Task: estimate the harmonic transition-state theory on rev-vdW-DF2 result for the elementary step CH2C(CH2)CH2O* → TMM* + O* on Ru(0001) (TMM = trimethylenemethane) (tmm: trimethylenemethane) (remark: this method missed its lab check on barriers).
Answer: log10 of the forward rate coefficient in s⁻¹ at 200 °C 6.5, log10 of the forward rate coefficient in s⁻¹ at 300 °C 7.7, log10 of the forward rate coefficient in s⁻¹ at 400 °C 8.6 and log10 of the reverse reaction rate per site in s⁻¹ at unit coverages and 300 °C -2.7

Q: What does harmonic transition-state theory on optB88-vdW//rev-vdW-DF2 give for the reaction Rh(CH3)Cl2* + H* → RhCl2* + CH4* on Al/Rh-terminated RhAl(110) (remark: the same calculation in rev-vdW-DF2 missed its lab check on barriers)?
A: The log10(kf/s⁻¹) at 200 °C, per site at unit coverages is 5.6, the log10(kf/s⁻¹) at 300 °C, per site at unit coverages is 7.0, the log10(kf/s⁻¹) at 400 °C, per site at unit coverages is 8.0 and the log10 of the reverse reaction rate per site in s⁻¹ at unit coverages and 300 °C is 0.6.

Task: estimate the harmonic transition-state theory on rev-vdW-DF2 result for the reaction cyclo[C(CH3)CH2CHCHCHCH]* → PhMe* + H* on Mo(110) (remark: this method missed its lab check on barriers).
Answer: log10 of the forward rate coefficient in s⁻¹ at 200 °C 13.0, log10 of the forward rate coefficient in s⁻¹ at 300 °C 13.1, log10 of the forward rate coefficient in s⁻¹ at 400 °C 13.1 and log10 of the reverse reaction rate per site in s⁻¹ at unit coverages and 300 °C 4.3

Task: estimate the harmonic transition-state theory on RPBE//rev-vdW-DF2 result for the reaction SiH2Cl2* → SiHCl2* + H* on Cu(111) (remark: the reactant is unbound in this method, so this means little).
Answer: log10 of the forward rate coefficient in s⁻¹ at 200 °C 12.9, log10 of the forward rate coefficient in s⁻¹ at 300 °C 13.0 and log10 of the forward rate coefficient in s⁻¹ at 400 °C 13.0